DFT results

| Crystal | System | Functional | Remark | Change in electron barrier height on polarisation reversal (pointing away from the electrode minus towards it) [eV] |
|---|---|---|---|---|
| WZ Ga<sub>0.67</sub>Sc<sub>0.33</sub>N(0001) between Ti-terminated TiB<sub>2</sub>(0001) plates with no voltage across them | 8-cation-plane film, minority cations ordered in zigzag chains, AlB<sub>2</sub>-prototype TiB<sub>2</sub> strained to the film's in-plane lattice, single domain | LDA on r2SCAN+rVV10 geometries | the same calculation in r2SCAN+rVV10 missed its lab check; the electrode is strained by up to 5.3%; an interface reacted; rough, as the potential in the film isn't linear; includes any change in the interface's bonding | -0.34 |
| MFM capacitor at V = 0 (film: Pca21 ZrO<sub>2</sub> (001), both electrodes: TiN (111) with N termination) | abrupt monodomain MFM stack, ferroelectric of 8 cation layers, rs-TiN strained to its lattice, P with respect to cubic fluorite | TASK on r2SCAN+rVV10 geometries | the same calculation in r2SCAN+rVV10 missed its lab check; an electrode reconstructed; includes any change in the interface's bonding | -1.69 |
| WZ Al<sub>0.86</sub>Sc<sub>0.14</sub>N(0001) between Mo-terminated MoN(0001) plates with no voltage across them | single-domain ordered alloy film of 8 cation planes, less abundant cation in zigzag chains, atomically sharp contacts to NiAs-type MoN strained to the film | RPBE on r2SCAN+rVV10 geometries | the same calculation in r2SCAN+rVV10 missed its lab check; includes any change in the interface's bonding | -0.58 |
| a shorted capacitor of wurtzite AlN (0001) between Ru(0001) electrodes | 8 cation planes thick, hcp Ru strained to fit the film, abrupt single-domain model, with 1/3 N added for each outermost cation at its top interface, at the top electrode | RPBE on r2SCAN+rVV10 geometries | the same calculation in r2SCAN+rVV10 missed its lab check; includes any change in the interface's bonding | -0.47 |